Simulation summary

| Compound | Symmetry | Case | Method | Remark | Theoretical band gap [eV] |
|---|---|---|---|---|---|
| GaB3N3As | Cm | at 4 GPa | HSE06@PBE | doubtful: the step to a band edge, which was taken from another method's bands, may not hold here | 1.17 |
| ZnSiO3 (zinc metasilicate) | R32, rhombohedral | +3.6% [0001] uniaxial strain | GW (G0W0 from PBE) | - | 4.86 |